We ran HSE06 on the (100) SrPd2ZnAl surface in I-4m2 (4.2 Å film) and found that its density of states N(E) averaged over approximately E_F ± 0.2 eV is 0.250 states/eV per atom.

We ran r2SCAN+D3(BJ)-ATM on the (001) surface of TiNb4 in C2/m (8.3 Å film) and found that its γ_surf is 2.9 J/m2.